Calculated properties

We ran a collision-limit estimate on PBE0-D3(BJ) on the gas-phase reaction AlMe2(NHiPr) → AlMe2 + NHiPr (remark: not checked against measurements) and found that its upper bound on log10(k∞/s⁻¹) at 200 °C is -25.4, its upper bound on log10(k∞/s⁻¹) at 300 °C is -17.5 and its upper bound on log10(k∞/s⁻¹) at 400 °C is -11.9.
We ran r2SCAN on r2SCAN+rVV10 geometries on an S atom (bonded to H and C, and to Al of the surface) of intact adsorbed MeSH on bare α-Al2O3(0001) (coverage 0.73 per nm²) and found that its net Bader charge of the sulfur atom in the ground state is -0.13 e, its Bader charge of S with the core hole (hole charge included) is -0.11 e and its number of electrons gained by the adsorbate on core-hole formation from Bader analysis, which overestimates the charge transfer is 0.15.